BaHgO₂ (space group P6₃22) by r2SCAN shifted to the HSE06 gap -> threshold energy for direct absorption of 1 per micrometer 4.21 eV, calculated absorption onset relative to the band gap 0.41 eV, threshold energy for direct absorption of 10 per micrometer 4.91 eV, direct absorption coefficient at 589 nm 0.00 per μm, maximum theoretical PV efficiency for a 0.5-micrometer-thick absorber (direct absorption only) 0.0 %
parapierrotite (TlSb₅S₈) by r2SCAN+rVV10 -> mean Tl Bader volume 29.0 Å3, mean Sb Bader volume 22.6 Å3, mean S Bader volume 27.2 Å3
C₁₀H₂₄GaN₃ (space group P-1) by r2SCAN+rVV10 shifted to the HSE06 gap -> b-axis refractive index at 589 nm 1.63, refractive index at 589 nm in a direction 31° from the a axis 1.64, refractive index at 589 nm at 51° to the c axis 1.65
In₂VF₄ (space group Pbam) by r2SCAN+U -> modulus of the vanadium nuclear quadrupole coupling e²Qq/h 2.69 MHz, max. NQR freq. (V) 0.523 MHz
Ba2Ti2O5 (space group P4/mmm) by r2SCAN+U -> mean Ba Bader volume 22.1 Å3, mean Ti Bader volume 10.5 Å3, mean O Bader volume 12.9 Å3
Cu₂AgAu₂Ga₂ (space group C2/m) by DFT (r2SCAN) -> bare intraband plasma frequency ħω_p 6.80 eV, lowest bare plasma energy over all polarisations 6.14 eV, lowest plasmon frequency 11.93 eV, −ε_1/ε_2 at 633 nm 1.3, absorptance averaged over the solar spectrum in the opaque limit 25 %, daylight transmission at 10 nm thickness 29 %
LaIn4SnS8 (space group R3m) by r2SCAN+rVV10 -> calculated energy gap including spin-orbit interaction 0.00 eV
Ba(IO₃)₂·H₂O (space group C2/c) by hybrid DFT (HSE06) -> calculated energy band gap 5.21 eV